First-principles data

| Formula | Case | Functional | Remark | Ionization energy [eV] |
|---|---|---|---|---|
| Mo2SeS3 | sheet, -1.2% uniaxial strain along a shortest lattice vector | DFT (PBEsol) | doubtful | 5.5 |
| BiSbS₃ | freestanding sheet | r2SCAN+SOC | doubtful | 6.2 |
| CuBr | freestanding sheet, on the lattice of CuI | PBEsol+D3 | - | 5.2 |
| GaSbSeTe2 | sheet, on the lattice of InSbSeTe2 | HSE03 | doubtful | 5.2 |
| SnO₂ | freestanding sheet, +2% uniaxial strain in its plane, at right angles to a shortest lattice vector | vdW-DF2 | - | 8.5 |
| SnSb2Te4 | sheet, +3% biaxial strain in its plane | DFT (PBE) | - | 5.1 |
| ordered InSe₀.₇₅S₀.₂₅ | freestanding sheet | DFT (PBE) | doubtful | 6.1 |
| Mo2Se3S | sheet | DFT (LDA) | doubtful | 5.9 |
| MoSSe | freestanding sheet, +2% uniaxial strain in its plane, at right angles to a shortest lattice vector, other dimensions held | DFT (PBEsol) | doubtful | 6.1 |
| SnSSe | freestanding sheet | DFT (LDA) | doubtful | 6.4 |
| GeO | freestanding sheet | DFT (PBE) | - | 5.6 |
| Hg₃Pb₂SiCl₁₈ | freestanding sheet | HSE06@PBE | - | 8.5 |
| MoO₃ | freestanding sheet, +0.75% biaxial strain in its plane | DFT (PBEsol) | - | 8.5 |
| Ti2GeO2 | sheet | optB88-vdW | - | 5.4 |
| GaTe | freestanding sheet, +1.6% biaxial strain in its plane | DFT (PBE) | - | 5.3 |
| ordered In₀.₇₅Ga₀.₂₅Te | freestanding sheet, +3% biaxial strain in its plane | PBE+D3(BJ) | - | 5.3 |
| Sn2SeS3 | sheet, +3% biaxial strain in its plane | HSE06@PBE | - | 7.2 |
| ScSbSeTe₂ | freestanding sheet | hybrid DFT (HSE06) | doubtful | 6.1 |
| ordered PbS₀.₅Se₀.₅ | freestanding sheet, +2% uniaxial strain in its plane, at right angles to a shortest lattice vector | DFT (PBE) | doubtful | 4.4 |
| GeBi₂S₂Te₂ | freestanding sheet, +3.2% uniaxial strain in its plane, at right angles to a shortest lattice vector, other dimensions held | DFT (PBEsol) | doubtful | 5.6 |
| TlBr | freestanding sheet | DFT (PBE) | - | 5.4 |
| SnTe | freestanding sheet, -0.75% uniaxial strain in its plane, at right angles to a shortest lattice vector | HSE06@PBE | doubtful: the k-points may have missed a band edge, or a crossing of bands | 4.0 |
| BiInSe3 | sheet, -0.8% biaxial strain in its plane | DFT (PBE) | doubtful | 6.1 |
| In₆TeSSe₄ | freestanding sheet, +3.2% uniaxial strain in its plane, at right angles to a shortest lattice vector | DFT (PBE) | doubtful | 5.8 |
| ZrPtS4 | sheet, +0.8% uniaxial strain along a shortest lattice vector | DFT (PBE) | - | 6.1 |
| SrBrI | sheet | PBE+D3(BJ) | doubtful | 7.0 |
| YLuCl6 | sheet, +3% biaxial strain in its plane | HSE06@PBE | - | 9.4 |
| Sn2SeTe3 | sheet | DFT (r2SCAN) | doubtful | 5.4 |
| ordered AlSe₀.₅S₀.₅ | freestanding sheet, -1.5% biaxial strain in its plane | DFT (r2SCAN) | - | 6.3 |
| ScSbSe₂Te | freestanding sheet | AM05 | doubtful | 4.7 |
| MoTe₂ | freestanding sheet, +4.8% uniaxial strain along a shortest lattice vector | DFT (PBEsol) | - | 5.0 |
| TiSnS₄ | freestanding sheet, +3% biaxial strain in its plane | DFT (r2SCAN) | - | 6.9 |